Computed values

Calculations on the orthorhombic Cu1 K2 S4 V1 (100) surface (Fddd, #70) (5.3 Å thick film) with PBEsol yield an ionization energy of 3.88 eV.